Crystal  Symmetry  Case  Theory  Remark  Result
WSSe  Pnma  neutral W vacancy, 24-atom cell  r²SCAN+D3(BJ)  -  average outward breathing displacement of the defect's nearest neighbours 0.018 angstrom; maximum displacement of a host atom from its unrelaxed position 0.501 angstrom
ZrPdAg  P4/nmm  Sc substituting for Zr, 1 in 8  r2SCAN  -  unit cell dimension a 3.408 angstrom; c 9.407 angstrom; ⟨d⟩ from the doped site to its 14 NNs 3.121 angstrom; relative change in volume per atom -0.150 %
hexagonal Mg3Pd2Ag3(10-10)  P-62m  6.3 Å thick  r2SCAN  doubtful  density of states N(E) averaged over approximately EF ± 0.2 eV 0.317 states/eV per atom
Y4SiPTe2  P2/m  -  LDA  -  density of states N(E) averaged over approximately EF ± 0.4 eV 0.294 states/eV per atom